{"compound": "a-Ga-Zn-O (cation ratio Ga:Zn = 1:2)", "system": "O atom (bonded to 1 Ga and 3 Zn; 3.66 Å from the defect) at interstitial H (charge +1; as a hydroxyl; nearest metals Ga at 2.5 Å, Zn at 2.6 Å, Zn at 2.7 Å, Ga at 2.8 Å and Zn at 3.0 Å)", "method": "LAK on r2SCAN geometries", "remark": "such values missed their lab check; a learned potential made the glass; includes a lasting rearrangement of the glass", "¹⁷O quadrupole coupling C_Q (eQV_zz/h) [MHz]": 4.70}
{"compound": "interstitial H in amorphous In-Hf oxide (In:Hf = 5:1)", "system": "charge -1, with H bonded to In at 1.81 Å, and 2.62 Å from the nearest O", "method": "DFT-r2SCAN", "remark": "a learned potential made the glass; this method's wavenumbers just missed their lab check", "maximum harmonic vibrational wavenumber of H [cm^-1]": 1418, "net charge on H by Bader partitioning [e]": -0.41}
{"compound": "initially bare amorphous HfO2, then modified (added HCl: 7.5 per nm²)", "system": "recoil ejection of HfCl4 from the surface, kick along the outward normal to the group HfCl4 as a whole with ligands that it shared with its neighbours, which has 2 Hf-Cl and 2 Cl-Hf bonds to the surface and whose Hf lies 2.09 Å below the highest atom, 1.19 nm² cell at 0 K, one trajectory after a recoil of 4.046 eV", "method": "r2SCAN molecular dynamics", "remark": "may be off, as the trajectory didn't conserve energy well; a learned potential made the glass", "peak force opposing HfCl4 ejection [eV/Å]": 2.52, "HfCl4 height relative to its initial position at maximum force [angstrom]": 0.51, "ejection angle from the surface normal as the HfCl4 clears the surface [deg]": 22, "in-plane centre-of-mass kinetic energy of the HfCl4 group as it comes free [eV]": 0.05, "rotational and vibrational kinetic energy of HfCl4 on leaving the surface [eV]": 0.19, "slab kinetic energy at the moment of HfCl4 escape [eV]": 1.23}
{"compound": "Ge", "system": "Al_Ge-Li_i pair, at the measured lattice, charge 0, C3v symmetry, local vibrational mode: the highest of 4, shared by the defect's Al and Li", "method": "DFT-HSE06", "ω_harm (64-site cell, 1 k-point) [cm^-1]": 473}
{"compound": "aqueous cleavage of the B-O bond of BF2-OSi(OH)3 (a cluster model of borosilicate glass) by F⁻ with NH4⁺", "system": "reactants plus 3 explicit H2O, preformed etchant complex conc. 1 M, associative mechanism", "method": "ωB97M-V/SMD//B3LYP-D4", "remark": "this method missed its lab check; no saddle was found, so a constrained structure stands in for it; in ωB97M-V/SMD it lies below a neighboring minimum, so is no barrier from that side", "ΔG_TS1 vs. isolated reactants (B–O bond making plus 2 H transfers, T = 25 °C) [kJ mol⁻¹]": 10.6}
{"compound": "OH-terminated m-ZrO2(001) (7.5 bridging OH nm⁻²)", "system": "surface Zr atom (bonded to 6 O, and to O of the adsorbate; 1.1 Å below the adsorbate-free surface's top heavy atom) beside the adsorbed product of the step O-Hf(C5H5)(NMe2)2* + H2O → O-Hf(C5H5)(NMe2)(OH)* + HNMe2 (earlier: HfCp(NMe2)3 binds at O-H and loses NMe2 as HNMe2), adsorbate coverage of 0.93 per nm²", "method": "r2SCAN+rVV10", "remark": "the product may have lower forms", "smallest bond length d(Zr–O) [angstrom]": 2.02, "d_max(Zr–O) [angstrom]": 2.29, "Zr(surface)-O(adsorbate) bond distance [angstrom]": 2.27}
{"compound": "2H-WS2", "system": "N_S-Nb_W pair, 2H polytype, at the measured lattice, charge 0, Cs symmetry, local vibrational mode: the 4th highest of 5, mostly of atoms other than the defect's N, in a phonon gap", "method": "DFT-r2SCAN", "remark": "its lab check passed, but had no case like this", "harmonic vibrational wavenumber [cm^-1]": 229, "harmonic vibrational frequency with the defect's ¹⁴N replaced by ¹⁵N [cm^-1]": 229}
{"compound": "clean TiC(100) surface with an adsorbed In_3 cluster", "system": "no reaction with the surface", "method": "DFT-PBEsol", "remark": "the same calculation in r2SCAN+rVV10 missed its lab check", "energy difference between heaped or upright and flat-lying structures (former minus latter) [eV]": 0.76}
{"compound": "W(CO)6 adsorbed on W(110), with half a layer of O in threefold hollows (2×1)", "system": "coverage 0.88 per nm², reacted: split into WC5O5 (on W) and CO (on W), 1 W-C bond opened", "method": "vdW-DF2", "remark": "not checked against measurements; other products may be lower", "adsorption energy with surface reaction, referenced to the gas-phase molecule (exothermic negative) [eV]": -0.15}
{"compound": "AlN(0001) covered with H", "system": "reaction SiH2Cl2(g) + H* → SiH2Cl* + HCl(g) (exchange with a surface group; the molecule's Si atom gives one of its own H atoms to the leaving group, and takes the surface's) at a surface Al atom, H on three of every four top atoms, 1.00 nm² cell", "method": "HSE06-D3(BJ)//r2SCAN+rVV10", "remark": "its k-points omit Γ, so the gap may be too wide", "calculated initial band gap Eg of the thin slab with its surface states [eV]": 4.84, "highest occupied orbital energy E_HOMO of the unreacted slab (vacuum level at zero) [eV]": -8.65, "slab LUMO energy relative to vacuum before the reaction step [eV]": -3.81}
{"compound": "NbAs", "space_group": "I41md", "system": "freestanding 1.13-nm-thick (112)-oriented thin film, 10-atomic-layer slab with inequivalent surfaces, ordered O overlayer adsorbed on the Nb-terminated top at a coverage of 3.2 atoms nm⁻², current in the [1-10] direction at 300 K", "method": "DFT-r2SCAN", "remark": "not checked against measurements; magnetic here, unlike the bulk, perhaps spuriously; functionals differ widely on its moments; very sensitive to the Fermi level", "ballistic conductance per unit width at E − EF = -0.2 eV [G₀/nm]": 1.72, "ballistic conductance per unit width at E − EF = -0.1 eV [G₀/nm]": 1.18, "ballistic conductance per unit width at E − EF = +0.1 eV [G₀/nm]": 1.86, "ballistic conductance per unit width at E − EF = +0.2 eV [G₀/nm]": 3.12}
{"compound": "the reaction Ti(CH3)Cl3* → Ti(CH3)Cl2* + Cl* on Si/Ti-terminated C54-TiSi2(131) (axes a < b < c)", "method": "RPBE//rev-vdW-DF2", "remark": "the barrier may be too low, as DFT didn't follow the whole path; it probably has a faster way to split", "barrier height from the adsorbed reactant to the transition state [eV]": 0.13, "ETS relative to the gas-phase reactant [eV]": -1.35}